Task: estimate the DFT (PBEsol) result for cassiterite (SnO2).
Answer: E − E(Fd-3m) -212.1 meV/atom

Q: What does DFT (LDA) give for PbSnO3 (R-3) (remark: doubtful: it includes the strain energy of another functional's geometry)?
A: The E − E(Fd-3m) is -122.9 meV/atom.